At the DD-PBE0 on HSE06 geometries level, a gold–nitrogen defect pair (Au(Si)–N(Si)) in Si (charge +1, spin 1/2, about C1 symmetry, nucleus: Si with 3 Si at 2.32 to 2.37 Å and 1 Au at 2.42 Å, 4.07 Å from the atom with the most spin) shows a net spin on the atom (in its Voronoi cell) of 0.152 electrons.